First-principles data

Compound, Space group, Method, Wavelength of the dip in reflectivity [nm], Reflectance R(λ_dip) [%]
ordered Hf₀.₇₅Ti₀.₂₅, P6₃/mmc, DFT-r2SCAN, 700, 54